Simulation summary

Calculations on a neutral Sr vacancy defect in BaSr$_2$Ti$_3$O$_9$ in P4/mmm (cell size N$_{atoms}$ = 30) with WC (remark: doubtful: the moment doesn't fit the electron count, so bands are partly filled on this k-mesh) yield a net spin magnetisation per cell of 1.714 Bohr magnetons and a maximum spin magnetic moment on a single atom of 0.155 Bohr magnetons.
Calculations on neutral W on the Si site (site 1 of 5) in ordered W$_{0.75}$Mo$_{0.25}$Ge$_{0.25}$Si$_{1.75}$ in Imm2 (cell size N$_{atoms}$ = 36) with r2SCAN yield a mean density of states in a window of roughly ±0.4 eV centred on E$_F$ of 0.273 states/eV per atom.
Calculations on a neutral Ba vacancy defect (8-fold site) in Ba$_2$AlTe$_4$ in P2$_1$/m (28-atom supercell, elemental reference states) with vdW-DF3-opt2 (remark: doubtful: it includes the strain energy of another functional's geometry) yield a formation enthalpy of 5.53 eV.
With PBEsol, we obtain for ordered BeHg$_{0.5}$Zn$_{0.5}$Te$_{0.5}$Se$_{1.5}$ in Cm a V/N of 22.4 Å^3/atom.
Calculations on a thin (110)-oriented layer of HfTiNbSn (ca. 12 Å thick) with HSE06 yield a work function of 4.47 eV.
Calculations on TiPtAl$_5$ in P4/mmm with r2SCAN yield a lattice constant a of 4.160 Å and a c-axis length of 6.604 Å.
Calculations on substitutional Bi on the Se site (next to 2 Ti and 1 Zr) in ordered Zr$_{0.5}$Ti$_{0.5}$Se$_2$ in P2/m (6.25% Bi substitution) with r2SCAN+D3(BJ) yield a mean density of states in a window of roughly ±0.4 eV centred on E$_F$ of 0.331 states/eV per atom.
With LDA, we obtain for substitutional Al on the Ta site (site 1 of 2) in 4H(b)-TaSe$_2$ (on 1 of 12 sublattice sites) a mean density of states in a window of roughly ±0.4 eV centred on E$_F$ of 0.504 states/eV per atom.
Calculations on a neutral F vacancy (site 1 of 2) in RbH4VO2F4 in C2/c (24-atom cell) with MS-PBEl yield a net spin magnetisation per cell of 5 Bohr magnetons and a maximum spin magnetic moment on a single atom of 2.558 Bohr magnetons.
Calculations on CaMgLa$_2$ in P4/mmm with LDA (remark: doubtful: it includes the strain energy of another functional's geometry) yield a formation enthalpy of 0.05 eV per atom.
Calculations on InAl$_2$NP$_2$ in Imm2 with vdW-DF2 yield a CBM effective mass of 0.18 m_0.
Calculations on La6SbAs5 in C2/m with vdW-DF2 yield a calculated E$_g$ of 0.00 eV.
With PBEsol, we obtain for Cd3Zn3TeS3Se2 in Cm an arithmetic mean of the Voigt and Reuss shear moduli of 21.61 GPa, a modulus of elasticity (Hill average) of 57.88 GPa, a frequency of the highest optical mode at Γ in the computed cell of 308.2 cm-1, a ΔH$_{mix}$ relative to Cd$_3$Zn$_3$S$_4$Se$_2$ (Cm) and Cd$_3$Zn$_3$Te$_4$Se$_2$ (Cm) of 9.517 meV/atom, a VRH Poisson's ratio of 0.339 and a longitudinal acoustic velocity (polycrystalline average) of 4.130 km/s.
With r2SCAN, we obtain for Ni substituting for Zn (site 4 of 7) in MgZn7O8 in R3m (1 in 21) a net spin magnetisation per cell of 2 Bohr magnetons and a maximum spin magnetic moment on a single atom of 1.638 Bohr magnetons.
With BEEF-vdW, we obtain for a NbCuSn(010) slab in Pnma (film thickness 7.8 Å) a work function of 4.37 eV.
With GW (G0W0 from r2SCAN), we obtain for CoPTe in Pca2$_1$ a calculated E$_g$ of 1.14 eV.
Calculations on Fe$_5$CoRh$_2$ in I4/mmm with TM yield a magnetic moment per atom of 2.26 μB per atom.
With rVV10, we obtain for a 2D sheet of Mn$_2$CoO$_6$ in C2/m (layer count 1) (remark: not the ground state) a mean density of states in a window of roughly ±0.2 eV centred on E$_F$ of 0.523 states/eV per atom, a spin polarization near E$_F$ of -27.36 % and a maximum spin magnetic moment on a single atom of 2.549 Bohr magnetons.
With r2SCAN+D3(BJ), we obtain for a neutral As vacancy defect (site 2 of 2) in Sr$_3$Ga$_2$As$_4$ in C2/c (cell size N$_{atoms}$ = 36) a calculated width of the largest electronic gap close to E$_F$ of 0.351 eV and a calculated HOMO-LUMO energy gap ΔE$_{HL}$ of 0.128 eV.
Calculations on L12 TiRh$_3$ with HSEsol yield a mean density of states in a window of roughly ±0.4 eV centred on E$_F$ of 0.569 states/eV per atom.
With r2SCAN+SOC, we obtain for a neutral H interstitial defect in La$_2$Rh$_3$Al in R$\bar{3}$m (24-atom supercell, elemental reference states) a formation enthalpy of -0.07 eV.
With HSE06, we obtain for substitutional Pd on the Mn site (next to 6 Al and 6 Mn) in rhombohedral Mn$_5$Al$_8$ (on 1 of 10 sublattice sites) a mean density of states in a window of roughly ±0.4 eV centred on E$_F$ of 0.352 states/eV per atom, a spin polarization near E$_F$ of -16.32 %, a net spin magnetisation per cell of 33.23 Bohr magnetons and a maximum spin magnetic moment on a single atom of 4.003 Bohr magnetons.
With PBEsol, we obtain for a neutral O interstitial defect in ordered In$_{0.5}$Ga$_{0.5}$P$_{0.75}$As$_{0.25}$ in Fmm2 (32-atom supercell, elemental reference states) a formation enthalpy of -1.59 eV.
Calculations on neutral Nb on the Sc site in ScNbCo$_4$ in F$\bar{4}$3m (cell size N$_{atoms}$ = 24) with PBEsol+DMFT yield a max. long-lived d moment (PM state) of 0.298 Bohr magnetons and a largest equal-time local magnetic moment of any d shell of 1.768 Bohr magnetons.
With LDA, we obtain for a Hf$_3$Mo$_2$Pd(010) slab in Cmmm (film thickness 13.7 Å) (remark: doubtful: it includes the strain energy of another functional's geometry) a γ$_{surf}$ of 2.93 J/m2.
With revTPSS, we obtain for Tl substituting for Al in MgAlB4 in P6/mmm (1 in 4) a mean density of states in a window of roughly ±0.4 eV centred on E$_F$ of 0.141 states/eV per atom.
Calculations on substitutional Ge on the Si site (site 5 of 5) in ordered Sn$_{0.125}$Si$_{0.875}$C in Pmm2 (14.3% Ge substitution) with HSE06 yield a calculated width of the largest electronic gap close to E$_F$ of 1.927 eV and a calculated HOMO-LUMO energy gap ΔE$_{HL}$ of 1.927 eV.
With HSE06, we obtain for a BaZn$_2$Bi$_2$(10$\bar{1}$1) slab in P$\bar{3}$m1 (film thickness 7.2 Å) (remark: doubtful: it includes the strain energy of another functional's geometry) a γ$_{surf}$ of 0.22 J/m2.
Calculations on a MgZrPdZn(110) slab in F$\bar{4}$3m (film thickness 13.7 Å) with WC yield a work function of 3.44 eV.
With HSE06, we obtain for a Pb$_3$TeO$_4$I$_2$(010) slab in Amm2 (film thickness 5.7 Å) a conduction band minimum below the vacuum level of 4.00 eV.
With PBEsol, we obtain for a CaAgCuSi$_2$(100) slab in I$\bar{4}$m2 (film thickness 8.2 Å) a γ$_{surf}$ of 1.23 J/m2.
With HSE06, we obtain for an ordered GaP$_{0.6}$As$_{0.4}$(100) slab in Imm2 (film thickness 3.9 Å) a conduction band minimum below the vacuum level of 3.42 eV.